First-principles data

linear response in PBEsol, with spin-orbit coupling gives LiSb2Te4 (R-3m) an e-ph coupling parameter in the presence of spin-orbit interaction of 0.47.